Simulation summary

1. H-covered Si(001)-2×1 with unrebonded SB steps, reaction H* + H* → H2(g) (recombinative desorption) at two neighbouring atoms of a step's edge (Si-H and Si-H), 4.73 nm² cell: r2SCAN+rVV10 d(H–H) at the TS (bond formed) 0.82 Å, TS bond length of the shorter of the two Si–H bonds that are cleaved 2.19 Å, TS bond length of the longer of the two Si–H bonds that are cleaved 2.20 Å, minimum possible magnitude of the imaginary frequency at the saddle point 497 cm-1
2. otherwise bare Si(001)-2×1 with one C atom in the nearest like top site that isn't bonded to the site, reaction H* + H* → H2(g) (recombinative desorption) at the two atoms of one dimer (Si-H and Si-H), 2.36 nm² supercell: r2SCAN+rVV10 d(H–H) at the TS (bond formed) 0.97 Å, TS bond length of the shorter of the two Si–H bonds that are cleaved 1.67 Å, TS bond length of the longer of the two Si–H bonds that are cleaved 2.07 Å, minimum possible magnitude of the imaginary frequency at the saddle point 813 cm-1
3. otherwise H-terminated Si(001)-(2×1) with a top layer of Ge, reaction GeH2* → Ge* + H2(g) (elimination from an adsorbed fragment; the group's H leaves with one of its own H atoms) bridging neighbouring atoms of two dimers in one row (Ge and Ge), 2.36 nm² supercell: r2SCAN+rVV10 d(H–H) at the TS (bond formed) 1.26 Å, TS bond length of the shorter of the two Ge–H bonds that are cleaved 1.62 Å, TS bond length of the longer of the two Ge–H bonds that are cleaved 1.69 Å, minimum possible magnitude of the imaginary frequency at the saddle point 1160 cm-1
4. amorphous SiO2 with 4.1 OH per nm², reaction O-H* + SiHCl3 → O-SiCl3* + H2, 1.45 nm² cell: r2SCAN+rVV10 (remark: one patch of a glass that a learned potential made; the slab has a lower form) H-H separation at the saddle point (bond formed in the reaction) 1.46 Å, d_TS(Si–O) of the bond formed in the reaction 1.73 Å, d_TS(H–O) of the bond formed in the reaction 1.07 Å, shorter of the two scissile oxygen–hydrogen bond distances at the transition state 1.00 Å, oxygen–hydrogen distance in the transition state for the longer of the two such bonds broken in the reaction 1.39 Å, d_TS(Si–H) of the bond cleaved in the reaction 1.53 Å
5. H-covered Ge(110), reaction H* + H* → H2(g) (recombinative desorption) at two top atoms that surface each other across a trough (Ge-H and Ge-H), 1.36 nm² supercell: r2SCAN+rVV10 d(H–H) at the TS (bond formed) 0.77 Å, TS bond length of the shorter of the two Ge–H bonds that are cleaved 2.51 Å, TS bond length of the longer of the two Ge–H bonds that are cleaved 2.51 Å, minimum possible magnitude of the imaginary frequency at the saddle point 222 cm-1
6. H/Si(001)-(2×1) with one subsurface Sn atom under the active site, reaction H* + H* → H2(g) (recombinative desorption) at the two atoms of one dimer (Si-H and Si-H), 2.36 nm² supercell: r2SCAN+rVV10 d(H–H) at the TS (bond formed) 0.97 Å, TS bond length of the shorter of the two Si–H bonds that are cleaved 1.68 Å, TS bond length of the longer of the two Si–H bonds that are cleaved 2.08 Å, minimum possible magnitude of the imaginary frequency at the saddle point 867 cm-1